Formula & Symmetry & Functional & Result \\
\hline
orthorhombic KAlB4H16 & Fddd & r2SCAN & K/μ 2.27; longitudinal speed of sound 4.08 km s⁻¹; transverse sound velocity 2.15 km s⁻¹; Debye velocity 2.40 km s⁻¹; Debye temperature 334 K; lower limit of lattice thermal conductivity 1.0 W/m-K \\
monoclinic LaCaBa2Se4 & P2/m & r2SCAN+rVV10 & real part ε1 of the complex permittivity for 633 nm light 3.0; dielectric loss factor ε″ at 633 nm wavelength 0.59 \\
monoclinic CoMnB2 & P21/m & r2SCAN & normalized volume derivative of the magnetic moment, (V/M)(dM/dV) 1.77; modulus of hydrostatic compression 256 GPa \\
orthorhombic CuRu2Y6 & Immm & r2SCAN & avg. Bader vol. (Y) 21.0 Å3; avg. Bader vol. (Ru) 32.4 Å3; avg. Bader vol. (Cu) 34.1 Å3 \\
NiFeCrO4 & P21 & r2SCAN+U & NN Ni–O separation 1.96 Å; NN Cr–O separation 1.98 Å; NN Fe–O separation 2.01 Å \\
K3CrBrF6 & Pbam & r2SCAN+U & magnitude of CQ(Br) 3.13 MHz; highest-frequency Br NQR line 1.80 MHz \\
monoclinic BaB2Se4 & Cc & HSE06 & theoretical band gap 2.92 eV \\
rhombohedral Nb3SbP6O24 & R3 & r2SCAN shifted to the HSE06 gap & refractive index n (λ → ∞) 1.85; ε∞ 3.44; index of refraction at 589 nm 1.93; long-wavelength Δn 0.019; birefringence Δn at 589 nm 0.023; reciprocal dispersive power 11 \\